First-principles data

formula  symmetry  functional  result
iron chromium vanadium oxide FeCrV2O8  C2/m, no. 12  r²SCAN+U  elastic constant C46 2.2 GPa
AgPdO(AsO4)  C2/c  r²SCAN  elastic constant C46 13.0 GPa
gold zinc germanide Au6Zn8Ge  R-3, no. 148  r²SCAN  elastic constant C11 143 GPa; elastic constant C12 94.0 GPa; elastic constant C13 84.7 GPa; elastic constant C33 161 GPa; elastic constant C44 28.3 GPa; elastic constant C14 -0.3 GPa
barium yttrium sulfide Ba5YS6  C2/m, no. 12  r²SCAN+rVV10  elastic constant C46 14.7 GPa
YSeF  Cmcm  r²SCAN  elastic constant C44 33.2 GPa; elastic constant C55 24.1 GPa; elastic constant C66 5.8 GPa
YRh4Ge2  Pnma  r²SCAN  elastic constant C11 275 GPa; elastic constant C12 141 GPa; elastic constant C13 148 GPa; elastic constant C22 273 GPa; elastic constant C23 142 GPa; elastic constant C33 244 GPa
strontium bismuth oxide Sr3BiO6  R-3, no. 148  r²SCAN  elastic constant C11 125 GPa; elastic constant C12 65.8 GPa; elastic constant C13 67.3 GPa; elastic constant C33 107 GPa; elastic constant C44 23.5 GPa; elastic constant C14 1.2 GPa
ScAl5  Cmmm  r²SCAN  elastic constant C11 153 GPa; elastic constant C12 58.9 GPa; elastic constant C13 62.2 GPa; elastic constant C22 140 GPa; elastic constant C23 72.3 GPa; elastic constant C33 138 GPa
Sr2HgO2Br2  C2/m  r²SCAN  elastic constant C44 17.2 GPa; elastic constant C55 16.0 GPa; elastic constant C66 8.5 GPa; elastic constant C15 1.7 GPa; elastic constant C25 -0.7 GPa; elastic constant C35 1.6 GPa
Hf-Fe-Al compound HfFeAl  Imma, no. 74  r²SCAN  elastic constant C11 317 GPa; elastic constant C12 55.6 GPa; elastic constant C13 55.4 GPa; elastic constant C22 257 GPa; elastic constant C23 94.9 GPa; elastic constant C33 235 GPa
Zr3PdPt2In2Ga  Amm2, no. 38  r²SCAN  elastic constant C11 184 GPa; elastic constant C12 112 GPa; elastic constant C13 126 GPa; elastic constant C22 246 GPa; elastic constant C23 103 GPa; elastic constant C33 240 GPa
cesium uranium molybdenum oxide Cs4U3Mo3O20  P1, no. 1  r²SCAN  elastic constant C24 -8.4 GPa; elastic constant C25 6.1 GPa; elastic constant C26 0.1 GPa; elastic constant C34 -8.4 GPa; elastic constant C35 11.2 GPa; elastic constant C36 -0.3 GPa